β-Si<sub>3</sub>N<sub>4</sub>(0001) (6.0 NH<sub>2</sub>/nm², 6.0 NH/nm²), Cl atom (bonded to Sn; accepting 2 H bonds from N; one of 4 alike) of intact adsorbed SnCl4, surface coverage 0.67 nm⁻² by r²SCAN+rVV10 → bond length Cl-Sn 2.40 Å, shortest hydrogen-bond length from H to its acceptor (accepted from N) 2.49 Å, height above the adsorbate-free surface's top heavy atom 2.1 Å